DFT results

| Formula | Space group | Case | Method | Remark | Result |
|---|---|---|---|---|---|
| HfO2 (amorphous, OH coverage 6.7 nm⁻²) | - | reaction O-H* + AlMe2Cl → O-AlMeCl* + CH4 (first ligand exchange), calculated in a cell of 1.19 square nanometers | transition-state theory on HSE06-D3(BJ)//r²SCAN+rVV10 | r2SCAN+rVV10 missed its lab check on barriers; one patch of a glass that a learned potential made; other bonds change too | log10(kf/s⁻¹) at 100 °C starting from the adsorbed pre-reaction complex 4.1; log10(kf/s⁻¹) at 200 °C starting from the adsorbed pre-reaction complex 5.9; log10(kf/s⁻¹) at 300 °C starting from the adsorbed pre-reaction complex 7.1; log10(kf/s⁻¹) at 400 °C starting from the adsorbed pre-reaction complex 7.9 |
| amorphous Al2O3 on amorphous InGa3Zn2O8 | - | Al atom (bonded to 5 O at 1.78 to 2.02 Å; 4.0 Å from the defect's centre; 0.1 Å into the amorphous InGa3Zn2O8 from the interface) at an O vacancy with added S (charge +6; 0.3 Å into the amorphous InGa3Zn2O8 from the interface) in a stack | r²SCAN ΔSCF on HSE06 geometries | atoms' shifts narrowly missed their lab check; one small model of the interface; includes a wider rearrangement of the stack; an unsure alignment; atoms move off their sites; the passivant doesn't stay bonded at the defect; the frozen core made Al's shifts 12% off in test molecules; includes this model's interface dipole | Al 2p binding energy shift relative to the average inside the defect-free amorphous Al2O3 0.59 eV |
| clean (10-10) surface of wurtzite ZnO | - | surface Zn atom (bonded to H and 3 O; level with the adsorbate-free surface's top heavy atom) beside reacted Si2H6 (split into H4Si2 (on O and Zn) and 2 × H (on Zn)), areal coverage of 0.75 per square nanometer | r²SCAN ΔSCF on r²SCAN+rVV10 geometries | its lab check passed, but had no case like this; other products may be lower | Zn 2p3/2 binding energy shift relative to the substrate peak 0.34 eV; initial-state Zn 2p3/2 chemical shift referenced to the substrate signal 0.46 eV; core-hole screening contribution to the Zn 2p3/2 BE shift relative to the substrate signal -0.12 eV |
| amorphous In-Ga-Zn-O (In:Ga:Zn = 1:3:2) | - | O atom (bonded to 2 Ga and 2 Zn; 3.33 Å from the defect) at an O vacancy (charge 0; the missing O was bonded to 2 Ga and 2 Zn; nearest metals Zn at 1.5 Å, Ga at 1.5 Å, Zn at 2.3 Å, Ga at 2.3 Å and Ga at 3.5 Å) | r2SCAN | such values missed their lab check; a learned potential made the glass | nuclear quadrupole coupling constant C_Q of ¹⁷O 2.29 MHz; electric field gradient asymmetry parameter 0.84 |
| elementary step SiCl3OCH3* → SiCl2OCH3* + Cl* on the Si-terminated ZrSi2(021) surface, axes c < a < b | - | - | rev-vdW-DF2 | this method missed its lab check; the saddle is mainly another motion than the bond's breaking | TS energy vs. gas-phase reactant -0.27 eV |
| α-cristobalite SiO2(101) with 4.9 OCH3 per nm² | - | surface O atom (bonded to Si, and to C of the adsorbate; 1.3 Å below the adsorbate-free surface's top heavy atom) beside reacted CO (turned into C2H3O (with CH3 from the slab, on O)), coverage 0.61 per nm² | r²SCAN ΔSCF on r²SCAN+rVV10 geometries | its lab check passed, but had no case like this; other products may be lower | O 1s core ionization energy (relative to the vacuum level of the surface with no adsorbate, calibrated using one experimental peak) 537.57 eV; O 1s binding energy shift relative to the substrate peak 0.72 eV; initial-state O 1s chemical shift referenced to the substrate signal 0.72 eV; core-hole screening contribution to the O 1s BE shift relative to the substrate signal 0.00 eV |
| cubic BAs | - | nitrogen at an interstitial site (N_i), most stable configuration on the diffusion path | r2SCAN | not checked against measurements | Ω_rel for q = +1 with EF at the valence-band maximum 13.1 Å3; relaxation volume in charge state +1 with the Fermi level at the conduction band minimum 11.9 Å3 |
| NiCl2(10-14) slab | - | ligand transfer Cl* + Zn(CH3)2 → CH3* + ZnCl(CH3), which hands CH3 to a top Ni atom (originally bonded to 5 Cl), simulation cell with a 1.44 nm² cross-section parallel to the surface | r²SCAN+rVV10 | its electronic state is in doubt; the product has a lower form | change in zero-point energy from the separated reactants to the separated products 0.00 eV |
| amorphous In-Ga-Zn oxide (In:Ga:Zn = 10:1:1) | - | O atom (neighbours In at 2.08 Å (which has 5 O), In at 2.22 Å (5 O), In at 2.25 Å (5 O), In at 2.36 Å (6 O)), defect-free, quenched sample 5, 1 eV broadening, energy scale calibrated to ZnO's measured peak | r²SCAN with a full core hole | such values missed their lab check; a learned potential made the glass | O K-edge absorption threshold (taken at a cross-section of 0.25 Mb) 531.36 eV; absorption-weighted mean photon energy ⟨E⟩ at the O K edge from 528 to 548 eV 538.07 eV; E_peak (O K-edge XAS, peak 1 of 3) 533.3 eV; photon energy of O K-edge absorption peak 2 of 3 536.9 eV; O K-edge XAS peak energy E_peak (3rd of 3) 540.2 eV |
| F at the symmetric Σ9 (114)[1-10] tilt GB in Rh (fcc) | - | dopant on Rh site, 0.82 dopant atoms/nm² | r²SCAN + Landauer transport | this method missed its lab check on pure metals' clean boundaries; may not be converged | segregation-induced change in GB specific resistance 0.009 fΩ m²; RA 0.419 fΩ m²; mean electron reflectance 49.9 %; specific Landauer conductance (per unit area) 1.191 ×10¹⁵ S/m² |
| polar orthorhombic (Pca21) ZrO2 with N on 3.12% of the anion sites and Cl on 3.12% of the anion sites | - | zero stress, Zr32O60N2Cl2 supercell, homogeneous polarization switching via the tetragonal phase | r2SCAN | the same calculation in r2SCAN+rVV10 missed its lab check; real films switch at far lower fields | Ec (intrinsic, max. path slope, forward) 9.9 MV/cm; intrinsic coercive field from max. dE/dP along the path, backward switching 10.5 MV/cm |
| 4H-SiC | P63mc, no. 186 | titanium on the silicon site neighboring the carbon self-interstitial (Ti_Si–C_i), 4H polytype, charge +1, spin 1/2, on the quasi-cubic site of Si, about Cs symmetry, nucleus: Ti with 6 C at 1.98 to 2.59 Å, part of the defect, 2.31 Å from the atom with the most spin | PBEsol on HSE06 geometries | transition-metal guests' couplings missed their lab check; this charge is never the stable one; much of the isotropic part may be the PAW potential's error; the orbital term is left out, and may be large | ⁴⁷Ti isotropic hyperfine coupling constant 12.6 MHz |
| amorphous In-Zn mixed oxide with a molar In-to-Zn ratio of 1:5 | - | Zn atom (neighbours O at 1.92, 2.01 and 2.03 Å; H at 1.66 Å; nearest metal Zn at 2.94 Å; 1.66 Å from the defect) at interstitial H (charge -1; as H on metal; nearest metals Zn at 1.7 Å, Zn at 1.8 Å, Zn at 2.2 Å, Zn at 2.7 Å and Zn at 2.7 Å) | r2SCAN | not checked against measurements; a learned potential made the glass; usually not the lowest form at this charge; without the cell's charged background, about 0.2 eV higher per unit of positive charge; with the core hole its sign may differ | initial-state Zn 1s core-level binding energy shift relative to the Zn average in the defect-free film 0.39 eV; initial-state ΔBE(Zn 1s) vs. the same atom without the defect -0.39 eV |
| β-Si3N4 | P63/m | interstitial Ir, charge -3, atom: N with 4 Si at 1.80 to 1.95 Å, 2.8 Å from the defect | r²SCAN ΔSCF | such values missed their lab check | ΔEB(N 1s) relative to the same site in the perfect lattice -2.97 eV; N 1s core-level binding energy shift relative to the average over N sites in the perfect crystal -2.87 eV; initial-state contribution to the N 1s core-level shift relative to the same site in the perfect crystal -2.26 eV; screening contribution to the N 1s binding-energy shift with respect to the corresponding site in the pristine crystal -0.71 eV |
| beta-Ga2O3 | C2/m | Se on O's site, on the O site with 3 Ga neighbours at a mean 1.91 Å, net spin 1 μB at charge +3 and 0 μB at charge +2 | HSE06 + one-dimensional multiphonon theory | one charge is never the lowest (negative U); the host also self-traps holes; the repulsion is overstated; such values missed their lab check badly, and real capture can be far faster | σp (direct multiphonon, 300 K, q = +2) 8.2e-24 cm²; σp (direct multiphonon, 450 K, q = +2) 1.3e-22 cm²; hole capture coefficient Cp at room temperature by direct multiphonon capture, initial charge state +2 5e-17 cm³/s; thermal activation energy of σp near 300 K, hole capture by the defect in charge state +2 0.19 eV |
| Si-site Ti near the boundary between SiO2 and polar-face 4H-SiC | - | 1.3 Å from the SiO2/4H-SiC(000-1) interface (C face, interface 2), on the SiC side, site bonded to 4 C | r2SCAN | one site in one model; one charge is only metastable; includes a wider rearrangement of the stack | thermodynamic charge-state transition energy (+2/+1) measured from the valence band top of 4H-SiC -1.16 eV |